Simulation summary

With r2SCAN ΔSCF on r2SCAN+rVV10 geometries, we obtain for an S atom (in C6H17HfN2S; bonded to H and Hf; accepting an H bond from O) of the adsorbed product of the step O-Hf(NEtMe)3* + H2S → O-Hf(NEtMe)2(SH)* + HNEtMe (earlier: Hf(NEtMe)4 binds at O-H and loses NEtMe as HNEtMe) on α-cristobalite SiO2(101) with 4.9 single silanols per nm² (coverage 0.61 per nm²) (remark: not checked against measurements; the product may have lower forms) a XPS chemical shift of S 2p3/2 vs. S bonded to 2 H in H2S(g) of -2.70 eV, a S 2p3/2 binding-energy shift excluding final-state relaxation, relative to S coordinated to 2 H in gaseous H2S of -0.76 eV and a final-state term of ΔBE(S 2p3/2) vs. gas-phase H2S (reference S bonded to 2 H) of -1.94 eV.

Calculations on Nb on Hf's site next to Sr on Hf's site in monoclinic HfO2 (space group P21/c) (charge -2, spin 1/2, about C1 symmetry, nucleus: O with 3 Hf at 2.06 to 2.31 Å and 1 Nb at 2.32 Å, 2.32 Å from the atom with the most spin) with DD-PBE0 on HSE06 geometries yield a ¹⁷O isotropic hyperfine coupling constant of -0.60 MHz, a uniaxial hyperfine constant b of the oxygen-17 nucleus (A∥ = a + 2b) of -2.84 MHz and a spin-up minus spin-down electron count in the atom's Voronoi cell of 0.027 electrons.

With RPBE//rev-vdW-DF2, we obtain for the reaction Ru(dmbd)(CO)3* → Ru(CH3C(CH2)C(CH2)CH2)(CO)3* + H* on Ru(10-15) (dmbd: 2,3-dimethylbutadiene) (remark: this method puts whole depositions too far uphill) a ΔrE for separately adsorbed species of 0.19 eV.

With PBEsol on HSE06 geometries, we obtain for a Rh substitutional on Ga in wurtzite GaN (charge 0, spin 1, about C3v symmetry, nucleus: Ga with 4 N at 1.94 to 1.96 Å, 3.22 Å from the atom with the most spin, mean of 3 alike) a spin-up minus spin-down electron count in the atom's Voronoi cell of 0.007 electrons.

Calculations on Ti_5 supported on CH3-passivated Si(111), every top-layer Si atom capped by a single CH3 with r2SCAN+rVV10 (remark: this method missed its lab check; reactions weren't searched for, so a lower one may exist) yield an energy difference E(surface bonds broken) − E(lowest intact form) of -7.18 eV.